First-principles data

amorphous In-Ga oxide (In:Ga = 1:2), O atom (bonded to 3 In and 1 Ga; 3.74 Å from the defect) at interstitial H (charge +1; as a hydroxyl; nearest metals Ga at 2.3 Å, In at 2.7 Å, Ga at 3.1 Å, In at 3.3 Å and Ga at 3.3 Å)
functional: r2SCAN meta-GGA
remark: not checked against measurements; a learned potential made the glass; without the cell's charged background, about 0.2 eV higher per unit of positive charge; with the core hole its sign may differ
initial-state O 1s core-level binding energy shift relative to the O average in the defect-free film: 0.28 eV
initial-state O 1s core-level shift (CLS) from the same atom's binding energy in the pristine structure: 0.28 eV

amorphous In-Ga-Zn-O (In:Ga:Zn = 5:1:6), O atom (bonded to 2 In and 2 Zn; 2.30 Å from the defect) at an O vacancy with one H 2.5 Å away (charge -1; as H on metal; the missing O was bonded to 2 In and 2 Zn; the metals nearest to the vacant site are In at 1.6 Å, In at 1.9 Å, In at 2.5 Å, Zn at 2.5 Å and Zn at 2.8 Å)
functional: r2SCAN meta-GGA
remark: not checked against measurements; a learned potential made the glass; it may ionize in a larger cell; metals trap two of the electrons, and in HSE06 such forms are almost never as stable as charge +1; includes a lasting rearrangement of the glass; without the cell's charged background, about 0.2 eV higher per unit of positive charge; with the core hole its sign may differ
initial-state O 1s core-level binding energy shift relative to the O average in the defect-free film: 0.10 eV
initial-state O 1s core-level shift (CLS) from the same atom's binding energy in the pristine structure: 0.24 eV

non-crystalline In-Ga oxide of metal composition In:Ga = 2:1, O atom (bonded to 1 In and 2 Ga; 2.56 Å from the defect) at interstitial H (charge -1; as H on metal; nearest metals Ga at 1.6 Å, In at 2.1 Å, Ga at 3.0 Å, Ga at 3.1 Å and Ga at 3.4 Å)
functional: r2SCAN meta-GGA
remark: not checked against measurements; a learned potential made the glass; usually not the lowest form at this charge; without the cell's charged background, about 0.2 eV higher per unit of positive charge; with the core hole its sign may differ
initial-state O 1s core-level binding energy shift relative to the O average in the defect-free film: 0.20 eV
initial-state O 1s core-level shift (CLS) from the same atom's binding energy in the pristine structure: 0.05 eV

amorphous In-Ga-Zn-O (In:Ga:Zn = 10:1:1), O atom (bonded to 2 In and 1 Ga; 1.92 Å from the defect) at an O vacancy (charge +2; the missing O was bonded to 3 In and 1 Ga; nearest metals Ga at 2.0 Å, In at 2.3 Å, In at 2.4 Å, In at 2.9 Å and In at 3.5 Å)
functional: r2SCAN meta-GGA
remark: not checked against measurements; a learned potential made the glass; includes a lasting rearrangement of the glass; without the cell's charged background, about 0.2 eV higher per unit of positive charge; with the core hole its sign may differ
initial-state O 1s core-level binding energy shift relative to the O average in the defect-free film: -0.08 eV
initial-state O 1s core-level shift (CLS) from the same atom's binding energy in the pristine structure: -0.37 eV

amorphous In-Ga-Zn-O (In:Ga:Zn = 3:1:2), O vacancy (charge 0)
functional: r2SCAN meta-GGA
remark: not checked against measurements; a learned potential made the glass; with the core hole its sign may differ; some sites may ionize in a larger cell; some sites include a lasting rearrangement of the glass
defect-induced change in the average initial-state 1s binding energy of the same oxygen atoms within 4 Å of the defect (mean across 24 sites): 0.01 eV
initial-state O 1s core-electron binding energy shift (ΔCEBE) from the same atoms in the defect-free host, averaged over O within 4 Å of the defect, minimum of 24 sites sampled: -0.22 eV
initial-state O 1s binding energy shift (averaged over O atoms within 4 Å of the defect, relative to the same atoms in the defect-free structure, maximum of 24 sites): 0.17 eV
O 1s initial-state core-level shift, 1σ across 24 sites, per-site mean over O within 4 Å of the defect, relative to the same atoms without the defect: 0.10 eV

non-crystalline Ga-Zn oxide of metal composition Ga:Zn = 2:1, O atom (bonded to 3 Ga; 2.51 Å from the defect) at an O vacancy with one H 2.8 Å away (charge -1; as H on metal; the missing O was bonded to 2 Ga and 1 Zn; the metals nearest to the vacant site are Ga at 1.5 Å, Ga at 1.5 Å, Zn at 2.6 Å, Ga at 3.5 Å and Zn at 3.5 Å)
functional: r2SCAN meta-GGA
remark: not checked against measurements; a learned potential made the glass; metals trap two of the electrons; without the cell's charged background, about 0.2 eV higher per unit of positive charge; with the core hole its sign may differ
initial-state O 1s core-level binding energy shift relative to the O average in the defect-free film: -0.15 eV
initial-state O 1s core-level shift (CLS) from the same atom's binding energy in the pristine structure: -0.72 eV

amorphous In-Ga-Zn-O (In:Ga:Zn = 2:1:2), O atom (bonded to 1 In and 2 Zn; 3.96 Å from the defect) at interstitial H (charge -1; as a hydroxyl; nearest metals Zn at 2.4 Å, In at 2.5 Å, Zn at 2.7 Å, In at 2.9 Å and In at 3.0 Å)
functional: r2SCAN meta-GGA
remark: not checked against measurements; a learned potential made the glass; it may ionize in a larger cell; metals trap two of the electrons, and in HSE06 such forms are almost never as stable as charge +1; without the cell's charged background, about 0.2 eV higher per unit of positive charge; with the core hole its sign may differ
initial-state O 1s core-level binding energy shift relative to the O average in the defect-free film: -0.40 eV
initial-state O 1s core-level shift (CLS) from the same atom's binding energy in the pristine structure: 0.05 eV

amorphous Ga-Zn oxide (Ga:Zn = 5:1), O atom (bonded to 2 Ga and 1 Zn; to 3 Ga and 1 Zn without the defect; 2.33 Å from the defect) at an O vacancy with one H 3.9 Å away (charge -1; as H on metal; the missing O was bonded to 2 Ga and 2 Zn; the metals nearest to the vacant site are Ga at 1.4 Å, Ga at 1.7 Å, Ga at 2.1 Å, Ga at 3.0 Å and Ga at 3.6 Å)
functional: r2SCAN meta-GGA
remark: not checked against measurements; a learned potential made the glass; metals trap two of the electrons; without the cell's charged background, about 0.2 eV higher per unit of positive charge; with the core hole its sign may differ
initial-state O 1s core-level binding energy shift relative to the O average in the defect-free film: -0.38 eV
initial-state O 1s core-level shift (CLS) from the same atom's binding energy in the pristine structure: -0.47 eV

amorphous In-Ga-Zn oxide (In:Ga:Zn = 2:3:1), O atom (bonded to 1 In and 2 Ga; 2.98 Å from the defect) at interstitial H (charge -1; as H on metal; nearest metals Ga at 1.7 Å, In at 1.9 Å, Ga at 2.8 Å, Ga at 3.0 Å and Ga at 3.0 Å)
functional: r2SCAN meta-GGA
remark: not checked against measurements; a learned potential made the glass; usually not the lowest form at this charge; without the cell's charged background, about 0.2 eV higher per unit of positive charge; with the core hole its sign may differ
initial-state O 1s core-level binding energy shift relative to the O average in the defect-free film: 0.00 eV
initial-state O 1s core-level shift (CLS) from the same atom's binding energy in the pristine structure: 0.10 eV

amorphous In-Ga-Zn-O (In:Ga:Zn = 2:1:3), O atom (bonded to 1 In and 2 Ga; 3.97 Å from the defect) at interstitial H (charge -1; as a hydroxyl; nearest metals Zn at 2.3 Å, Zn at 2.3 Å, Zn at 2.5 Å, Zn at 2.6 Å and Zn at 2.8 Å)
functional: r2SCAN meta-GGA
remark: not checked against measurements; a learned potential made the glass; metals trap two of the electrons, and in HSE06 such forms are almost never as stable as charge +1; includes a lasting rearrangement of the glass; without the cell's charged background, about 0.2 eV higher per unit of positive charge; with the core hole its sign may differ
initial-state O 1s core-level binding energy shift relative to the O average in the defect-free film: 0.17 eV
initial-state O 1s core-level shift (CLS) from the same atom's binding energy in the pristine structure: 0.08 eV

amorphous In-Ga-Zn-O (In:Ga:Zn = 1:4:1), O atom (bonded to 2 Ga and 1 Zn; 2.62 Å from the defect) at an O vacancy holding two H (charge +2; as one H on metal and a hydroxyl; the missing O was bonded to 3 Ga; nearest metals Ga at 1.5 Å, Zn at 2.9 Å, Ga at 3.0 Å, Ga at 3.0 Å and Ga at 3.0 Å)
functional: r2SCAN meta-GGA
remark: not checked against measurements; a learned potential made the glass; includes a lasting rearrangement of the glass; without the cell's charged background, about 0.2 eV higher per unit of positive charge; with the core hole its sign may differ
initial-state O 1s core-level binding energy shift relative to the O average in the defect-free film: -0.13 eV
initial-state O 1s core-level shift (CLS) from the same atom's binding energy in the pristine structure: 0.25 eV

non-crystalline In-Zn oxide of metal composition In:Zn = 5:1, O atom (neighbours In at 2.08 Å (which has 4 O), In at 2.20 Å (5 O), In at 2.23 Å (5 O), In at 2.23 Å (6 O); 2.69 Å from the defect) at an O vacancy holding one H (charge +1; as H on metal; the missing O was bonded to 2 In and 2 Zn; nearest metals Zn at 1.9 Å, In at 2.2 Å, In at 2.3 Å, Zn at 2.7 Å and In at 3.8 Å)
functional: r2SCAN meta-GGA
remark: not checked against measurements; a learned potential made the glass; without the cell's charged background, about 0.2 eV higher per unit of positive charge; with the core hole its sign may differ
initial-state O 1s core-level binding energy shift relative to the O average in the defect-free film: 0.30 eV
initial-state O 1s core-level shift (CLS) from the same atom's binding energy in the pristine structure: 0.42 eV

amorphous In-Ga-Zn-O (In:Ga:Zn = 3:1:1), O atom (bonded to 1 In and 2 Ga; 3.82 Å from the defect) at interstitial H (charge -1; as a hydroxyl; nearest metals Ga at 2.5 Å, In at 2.7 Å, Ga at 2.7 Å, In at 2.9 Å and Ga at 3.1 Å)
functional: r2SCAN meta-GGA
remark: not checked against measurements; a learned potential made the glass; it may ionize in a larger cell; metals trap two of the electrons, and in HSE06 such forms are almost never as stable as charge +1; includes a lasting rearrangement of the glass; without the cell's charged background, about 0.2 eV higher per unit of positive charge; with the core hole its sign may differ
initial-state O 1s core-level binding energy shift relative to the O average in the defect-free film: -0.56 eV
initial-state O 1s core-level shift (CLS) from the same atom's binding energy in the pristine structure: -0.15 eV

non-crystalline In-Ga oxide of metal composition In:Ga = 1:1, O atom (bonded to 1 In and 2 Ga; 3.36 Å from the defect) at interstitial H (charge +1; as a hydroxyl; nearest metals Ga at 2.5 Å, In at 2.6 Å, In at 2.9 Å, Ga at 3.1 Å and Ga at 3.2 Å)
functional: r2SCAN meta-GGA
remark: not checked against measurements; a learned potential made the glass; without the cell's charged background, about 0.2 eV higher per unit of positive charge; with the core hole its sign may differ
initial-state O 1s core-level binding energy shift relative to the O average in the defect-free film: -0.30 eV
initial-state O 1s core-level shift (CLS) from the same atom's binding energy in the pristine structure: 0.14 eV

amorphous InGaZnO4 with a low mass density of 4.75 g cm⁻³, O atom (bonded to 3 In and 1 Ga; 3.82 Å from the defect) at interstitial H (charge +1; as a hydroxyl; nearest metals Ga at 2.4 Å, Zn at 2.6 Å, In at 2.7 Å, Ga at 3.2 Å and Zn at 3.3 Å)
functional: r2SCAN meta-GGA
remark: not checked against measurements; a learned potential made the glass; includes a lasting rearrangement of the glass; without the cell's charged background, about 0.2 eV higher per unit of positive charge; with the core hole its sign may differ
initial-state O 1s core-level binding energy shift relative to the O average in the defect-free film: -0.30 eV
initial-state O 1s core-level shift (CLS) from the same atom's binding energy in the pristine structure: 0.00 eV

amorphous In-Ga-Zn-O (In:Ga:Zn = 3:2:1), O atom (bonded to 2 In and 1 Ga; 3.47 Å from the defect) at an O vacancy (charge 0; the missing O was bonded to 1 In, 1 Ga and 2 Zn; nearest metals Ga at 1.7 Å, Zn at 2.0 Å, In at 2.4 Å, Zn at 2.5 Å and Ga at 3.2 Å)
functional: r2SCAN meta-GGA
remark: not checked against measurements; a learned potential made the glass; with the core hole its sign may differ
initial-state O 1s core-level binding energy shift relative to the O average in the defect-free film: -0.34 eV
initial-state O 1s core-level shift (CLS) from the same atom's binding energy in the pristine structure: -0.42 eV

non-crystalline Ga-Zn oxide of metal composition Ga:Zn = 1:5, O atom (bonded to 4 Zn; 3.78 Å from the defect) at interstitial H (charge +1; as a hydroxyl; nearest metals Zn at 2.4 Å, Zn at 2.4 Å, Zn at 2.5 Å, Zn at 2.5 Å and Zn at 2.7 Å)
functional: r2SCAN meta-GGA
remark: not checked against measurements; a learned potential made the glass; without the cell's charged background, about 0.2 eV higher per unit of positive charge; with the core hole its sign may differ
initial-state O 1s core-level binding energy shift relative to the O average in the defect-free film: 0.18 eV
initial-state O 1s core-level shift (CLS) from the same atom's binding energy in the pristine structure: 0.04 eV

amorphous In-Zn oxide (In:Zn = 1:5), O atom (neighbours Zn at 1.94 Å (which has 3 O), Zn at 1.97 Å (4 O), Zn at 2.04 Å (4 O), In at 2.14 Å (5 O); 2.63 Å from the defect) at interstitial H (charge -1; as H on metal; nearest metals Zn at 1.6 Å, Zn at 1.6 Å, Zn at 2.6 Å, Zn at 2.7 Å and Zn at 2.9 Å)
functional: r2SCAN meta-GGA
remark: not checked against measurements; a learned potential made the glass; the structure isn't a minimum in HSE06; usually not the lowest form at this charge; includes a lasting rearrangement of the glass; without the cell's charged background, about 0.2 eV higher per unit of positive charge; with the core hole its sign may differ
initial-state O 1s core-level binding energy shift relative to the O average in the defect-free film: -0.06 eV
initial-state O 1s core-level shift (CLS) from the same atom's binding energy in the pristine structure: -0.28 eV

non-crystalline In-Ga oxide of metal composition In:Ga = 1:5, O atom (bonded to 1 In and 2 Ga; 3.91 Å from the defect) at an O vacancy (charge +2; the missing O was bonded to 3 Ga; nearest metals Ga at 1.4 Å, Ga at 2.2 Å, Ga at 2.4 Å, Ga at 3.4 Å and Ga at 3.5 Å)
functional: r2SCAN meta-GGA
remark: not checked against measurements; a learned potential made the glass; the structure isn't a minimum in HSE06; includes a lasting rearrangement of the glass; without the cell's charged background, about 0.2 eV higher per unit of positive charge; with the core hole its sign may differ
initial-state O 1s core-level binding energy shift relative to the O average in the defect-free film: 0.55 eV
initial-state O 1s core-level shift (CLS) from the same atom's binding energy in the pristine structure: 0.42 eV

non-crystalline In-Zn oxide of metal composition In:Zn = 1:3, O atom (bonded to 2 In and 2 Zn; 2.66 Å from the defect) at an O vacancy with one H 3.4 Å away (charge -1; as H on metal; the missing O was bonded to 4 Zn; the metals nearest to the vacant site are In at 1.8 Å, Zn at 1.9 Å, Zn at 1.9 Å, Zn at 2.7 Å and Zn at 3.1 Å)
functional: r2SCAN meta-GGA
remark: not checked against measurements; a learned potential made the glass; it may ionize in a larger cell; metals trap two of the electrons, and in HSE06 such forms are almost never as stable as charge +1; without the cell's charged background, about 0.2 eV higher per unit of positive charge; with the core hole its sign may differ
initial-state O 1s core-level binding energy shift relative to the O average in the defect-free film: 0.23 eV
initial-state O 1s core-level shift (CLS) from the same atom's binding energy in the pristine structure: 0.27 eV

non-crystalline In-Zn oxide of metal composition In:Zn = 2:1, O atom (bonded to 3 In and 1 Zn; 2.72 Å from the defect) at interstitial H (charge -1; as a hydroxyl; nearest metals Zn at 2.2 Å, In at 2.3 Å, In at 2.4 Å, In at 2.6 Å and Zn at 2.7 Å)
functional: r2SCAN meta-GGA
remark: not checked against measurements; a learned potential made the glass; it may ionize in a larger cell; metals trap two of the electrons, and in HSE06 such forms are almost never as stable as charge +1; includes a lasting rearrangement of the glass; without the cell's charged background, about 0.2 eV higher per unit of positive charge; with the core hole its sign may differ
initial-state O 1s core-level binding energy shift relative to the O average in the defect-free film: -0.28 eV
initial-state O 1s core-level shift (CLS) from the same atom's binding energy in the pristine structure: -0.03 eV

non-crystalline Ga2O3, O atom (bonded to 3 Ga; 2.38 Å from the defect) at interstitial H (charge -1; as H on metal; nearest metals Ga at 1.6 Å, Ga at 1.8 Å, Ga at 2.8 Å, Ga at 2.9 Å and Ga at 3.0 Å)
functional: r2SCAN meta-GGA
remark: not checked against measurements; a learned potential made the glass; usually not the lowest form at this charge; without the cell's charged background, about 0.2 eV higher per unit of positive charge; with the core hole its sign may differ
initial-state O 1s core-level binding energy shift relative to the O average in the defect-free film: -0.96 eV
initial-state O 1s core-level shift (CLS) from the same atom's binding energy in the pristine structure: -0.48 eV

amorphous Ga-Zn oxide (Ga:Zn = 1:1), O atom (bonded to 1 Ga and 3 Zn; 3.19 Å from the defect) at interstitial H (charge +1; as a hydroxyl; nearest metals Zn at 2.4 Å, Zn at 2.5 Å, Zn at 2.5 Å, Ga at 3.0 Å and Zn at 3.0 Å)
functional: r2SCAN meta-GGA
remark: not checked against measurements; a learned potential made the glass; without the cell's charged background, about 0.2 eV higher per unit of positive charge; with the core hole its sign may differ
initial-state O 1s core-level binding energy shift relative to the O average in the defect-free film: -0.21 eV
initial-state O 1s core-level shift (CLS) from the same atom's binding energy in the pristine structure: 0.12 eV

non-crystalline In2O3, O atom (bonded to 3 In; 3.33 Å from the defect) at interstitial H (charge -1; as a hydroxyl; nearest metals In at 2.6 Å, In at 2.7 Å, In at 2.8 Å, In at 3.5 Å and In at 3.6 Å)
functional: r2SCAN meta-GGA
remark: not checked against measurements; a learned potential made the glass; the structure isn't a minimum in HSE06; it may ionize in a larger cell; metals trap two of the electrons, and in HSE06 such forms are almost never as stable as charge +1; includes a lasting rearrangement of the glass; without the cell's charged background, about 0.2 eV higher per unit of positive charge; with the core hole its sign may differ
initial-state O 1s core-level binding energy shift relative to the O average in the defect-free film: -0.10 eV
initial-state O 1s core-level shift (CLS) from the same atom's binding energy in the pristine structure: 0.41 eV

amorphous In-Ga-Zn-O (In:Ga:Zn = 1:3:6), O atom (bonded to 2 Ga and 1 Zn; 2.81 Å from the defect) at an O vacancy (charge +2; the missing O was bonded to 2 Ga and 2 Zn; nearest metals Zn at 2.1 Å, Ga at 2.5 Å, Zn at 2.5 Å, Ga at 3.3 Å and Ga at 3.3 Å)
functional: r2SCAN meta-GGA
remark: not checked against measurements; a learned potential made the glass; includes a lasting rearrangement of the glass; without the cell's charged background, about 0.2 eV higher per unit of positive charge; with the core hole its sign may differ
initial-state O 1s core-level binding energy shift relative to the O average in the defect-free film: 0.14 eV
initial-state O 1s core-level shift (CLS) from the same atom's binding energy in the pristine structure: -0.30 eV

amorphous In-Ga-Zn-O (In:Ga:Zn = 4:1:1), O atom (neighbours Zn at 1.93 Å (which has 4 O), In at 2.11 Å (6 O), In at 2.15 Å (5 O), In at 2.53 Å (4 O); 3.1 Å from the defect) at an O vacancy (charge 0; the missing O was bonded to 4 In; nearest metals In at 1.8 Å, In at 2.1 Å, In at 2.2 Å, In at 2.8 Å and In at 3.5 Å)
functional: r2SCAN meta-GGA
remark: not checked against measurements; a learned potential made the glass; includes a lasting rearrangement of the glass; with the core hole its sign may differ
initial-state O 1s core-level binding energy shift relative to the O average in the defect-free film: 0.36 eV
initial-state O 1s core-level shift (CLS) from the same atom's binding energy in the pristine structure: -0.57 eV

amorphous In-Ga-Zn-O (In:Ga:Zn = 5:1:3), O atom (bonded to 4 In; 2.67 Å from the defect) at interstitial H (charge +1; as a hydroxyl; nearest metals Zn at 2.6 Å, In at 2.6 Å, In at 2.7 Å, In at 2.7 Å and In at 2.8 Å)
functional: r2SCAN meta-GGA
remark: not checked against measurements; a learned potential made the glass; without the cell's charged background, about 0.2 eV higher per unit of positive charge; with the core hole its sign may differ
initial-state O 1s core-level binding energy shift relative to the O average in the defect-free film: 0.10 eV
initial-state O 1s core-level shift (CLS) from the same atom's binding energy in the pristine structure: 0.24 eV

non-crystalline In-Ga oxide of metal composition In:Ga = 3:1, O atom (bonded to 3 In; 3.34 Å from the defect) at interstitial H (charge -1; as a hydroxyl; nearest metals In at 2.4 Å, In at 2.6 Å, In at 2.8 Å, In at 2.8 Å and In at 3.5 Å)
functional: r2SCAN meta-GGA
remark: not checked against measurements; a learned potential made the glass; it may ionize in a larger cell; metals trap two of the electrons, and in HSE06 such forms are almost never as stable as charge +1; includes a lasting rearrangement of the glass; without the cell's charged background, about 0.2 eV higher per unit of positive charge; with the core hole its sign may differ
initial-state O 1s core-level binding energy shift relative to the O average in the defect-free film: -0.13 eV
initial-state O 1s core-level shift (CLS) from the same atom's binding energy in the pristine structure: 0.20 eV

amorphous In-Zn oxide (In:Zn = 1:1), O vacancy holding two H (charge 0)
functional: r2SCAN meta-GGA
remark: not checked against measurements; a learned potential made the glass; with the core hole its sign may differ; some sites aren't minima in HSE06; some sites include a lasting rearrangement of the glass
defect-induced change in the average initial-state 1s binding energy of the same oxygen atoms within 4 Å of the defect (mean across 7 sites): -0.02 eV
initial-state O 1s core-electron binding energy shift (ΔCEBE) from the same atoms in the defect-free host, averaged over O within 4 Å of the defect, minimum of 7 sites sampled: -0.16 eV
initial-state O 1s binding energy shift (averaged over O atoms within 4 Å of the defect, relative to the same atoms in the defect-free structure, maximum of 7 sites): 0.12 eV
O 1s initial-state core-level shift, 1σ across 7 sites, per-site mean over O within 4 Å of the defect, relative to the same atoms without the defect: 0.09 eV

amorphous In-Ga-Zn-O (In:Ga:Zn = 1:2:1), O atom (bonded to 1 In, 1 Ga and 1 Zn; 3.92 Å from the defect) at an O vacancy holding two H (charge 0; as two H on metals; the missing O was bonded to 2 In, 1 Ga and 1 Zn; nearest metals Zn at 2.1 Å, In at 2.2 Å, Ga at 2.3 Å, In at 2.4 Å and In at 3.3 Å)
functional: r2SCAN meta-GGA
remark: not checked against measurements; a learned potential made the glass; with the core hole its sign may differ
initial-state O 1s core-level binding energy shift relative to the O average in the defect-free film: -0.44 eV
initial-state O 1s core-level shift (CLS) from the same atom's binding energy in the pristine structure: 0.11 eV